{"formula": "Sc3BiO4Se2", "sg": "Amm2", "xc": "SevenNet-0 (machine-learned potential)", "remark": "doubtful: the cell and its end members may not have kept one structure", "energy relative to the composition-weighted average of Bi2O2Se and Sc2O2Se in their I4/mmm forms [meV per atom]": 10.02}
{"formula": "ScBiO2Se", "sg": "Cmcm", "xc": "DFT-r2SCAN", "remark": "doubtful: the cell and its end members may not have kept one structure", "energy relative to the composition-weighted average of Bi2O2Se and Sc2O2Se in their I4/mmm forms [meV per atom]": 42.15}